Computed values

r2SCAN+U gives Ag2CuO2 (Immm) an electrons per atom (filled shells, Ag 4d) of 9.8, a band centre from the Fermi level (filled shells, Ag 4d) of -3.37 eV, an electrons per atom (filled shells, Cu 3d) of 9.3, a band centre from the Fermi level (filled shells, Cu 3d) of -4.34 eV, an electrons per atom (filled shells, O 2p) of 5.1 and a band centre from the Fermi level (filled shells, O 2p) of -3.79 eV. r2SCAN predicts that RhNi₃Sc₂Si₄ (P4̄m2) has an electrons per atom (filled shells, Si 3p) of 3.0 and a band centre from the Fermi level (filled shells, Si 3p) of -4.10 eV. r2SCAN gives Sn₄NiCoLa₂ (Amm2) an electrons per atom (filled shells, La 5d) of 2.2, a band centre from the Fermi level (filled shells, La 5d) of -2.34 eV, an electrons per atom (filled shells, La 4f) of 0.2, a band centre from the Fermi level (filled shells, La 4f) of -1.56 eV, an electrons per atom (filled shells, Co 3d) of 7.9 and a band centre from the Fermi level (filled shells, Co 3d) of -1.92 eV. r2SCAN gives AlLiKRbF₆ (R3̄m) an electrons per atom (filled shells, Rb 4p) of 5.9, a band centre from the valence band top (filled shells, Rb 4p) of -6.43 eV, an electrons per atom (filled shells, K 3p) of 6.0, a band centre from the valence band top (filled shells, K 3p) of -9.32 eV, an electrons per atom (filled shells, Al 3p) of 0.5 and a band centre from the valence band top (filled shells, Al 3p) of -2.76 eV. r2SCAN predicts that FeMo₁₂Si₃ (Pmmm) has an electrons per atom (filled shells, Mo 4d) of 5.3, a band centre from the Fermi level (filled shells, Mo 4d) of -3.00 eV, an electrons per atom (filled shells, Fe 3d) of 6.5, a band centre from the Fermi level (filled shells, Fe 3d) of -3.20 eV, an electrons per atom (filled shells, Si 3p) of 2.8 and a band centre from the Fermi level (filled shells, Si 3p) of -4.35 eV. r2SCAN+rVV10 predicts that C₇H₂₀Cl₃CoN₄O₅ (Pc) has an electrons per atom (filled shells, N 2p) of 3.9, a band centre from the valence band top (filled shells, N 2p) of -5.58 eV, an electrons per atom (filled shells, H 1s) of 0.6, a band centre from the valence band top (filled shells, H 1s) of -5.65 eV, an electrons per atom (filled shells, Co 3d) of 7.4 and a band centre from the valence band top (filled shells, Co 3d) of -0.94 eV. r2SCAN predicts that Ba2GaSbO6 (Fm-3m) has an electrons per atom (filled shells, Sb 5s) of 0.7, a band centre from the valence band top (filled shells, Sb 5s) of -8.07 eV, an electrons per atom (filled shells, Sb 5p) of 1.1, a band centre from the valence band top (filled shells, Sb 5p) of -4.57 eV, an electrons per atom (filled shells, O 2p) of 5.2 and a band centre from the valence band top (filled shells, O 2p) of -1.85 eV. r2SCAN+rVV10 predicts that PbRbPSe₄ (P2₁/m) has an electrons per atom (filled shells, Se 4p) of 4.6 and a band centre from the valence band top (filled shells, Se 4p) of -1.91 eV. r2SCAN predicts that KCm₂F₈ (C2/m) has an electrons per atom (filled shells, K 3p) of 6.0, a band centre from the Fermi level (filled shells, K 3p) of -10.47 eV, an electrons per atom (filled shells, Cm 6d) of 1.0, a band centre from the Fermi level (filled shells, Cm 6d) of -3.73 eV, an electrons per atom (filled shells, Cm 5f) of 6.8 and a band centre from the Fermi level (filled shells, Cm 5f) of -1.13 eV. r2SCAN+U gives MnCrTiP₃O₁₂ (R3c) an electrons per atom (filled shells, Mn 3d) of 5.1, a band centre from the valence band top (filled shells, Mn 3d) of -2.32 eV, an electrons per atom (filled shells, Cr 3d) of 4.0, a band centre from the valence band top (filled shells, Cr 3d) of -2.30 eV, an electrons per atom (filled shells, Ti 3d) of 1.9 and a band centre from the valence band top (filled shells, Ti 3d) of -4.84 eV. r2SCAN predicts that PZO (PbZrO₃) (P4mm) has an electrons per atom (filled shells, Pb 6s) of 1.9, a band centre from the valence band top (filled shells, Pb 6s) of -5.76 eV, an electrons per atom (filled shells, Pb 6p) of 0.9, a band centre from the valence band top (filled shells, Pb 6p) of -2.94 eV, an electrons per atom (filled shells, Zr 4d) of 1.8 and a band centre from the valence band top (filled shells, Zr 4d) of -3.21 eV. r2SCAN+rVV10 gives niobium(V) oxide (Nb₂O₅) (P2₁/m) an electrons per atom (filled shells, Nb 4d) of 2.5, a band centre from the valence band top (filled shells, Nb 4d) of -3.35 eV, an electrons per atom (filled shells, O 2p) of 4.8 and a band centre from the valence band top (filled shells, O 2p) of -2.18 eV.